Calculated properties

| Compound | Space group | Theory | Bulk modulus B0 [GPa] | measured |
|---|---|---|---|---|
| ZrReSi | P6̄2m, No. 189 | r2SCAN | 221 | - |
| HoNi₂Ge₂ | I4/mmm, No. 139 | r2SCAN+rVV10 | 137 | - |
| NaZn₂GaTe₄ | I4̄2m, No. 121 | r2SCAN | 39 | - |
| FeCo₃Ni₃ | R3, No. 146 | r2SCAN | 215 | - |
| ZnBeSi₂N₄ | I4̄, No. 82 | r2SCAN | 224 | - |
| CuAl2AsSe2 | I-4m2 | r2SCAN | 73 | - |
| K₃NaFe₂O₈ | P3̄m1, No. 164 | r2SCAN+U+rVV10 | 39 | - |
| CaV₃O₅ | Cmcm, No. 63 | r2SCAN+rVV10 | 182 | - |
| Pr₂MoB₂O₉ | P1̄, No. 2 | r2SCAN+rVV10 | 90 | - |
| Cd₄GeSe₆ | Cc, No. 9 | r2SCAN+rVV10 | 38 | - |
| YO (yttrium monoxide) | R3̄m, No. 166 | r2SCAN | 113 | - |
| AgInTe₂ (silver indium telluride) | I4̄2d, No. 122 | r2SCAN | 42 | bulk modulus = 29.6 GPa (chalcopyrite) |
| V₂AlB₆ | P6/mmm, No. 191 | r2SCAN | 237 | - |
| Ni₅GeAs | P4/mmm, No. 123 | r2SCAN | 192 | - |
| Ti2O(PO4)2 | C2/m | r2SCAN | 90 | - |
| Y₂Ni₃In₅ | Cmc2₁, No. 36 | r2SCAN | 91 | - |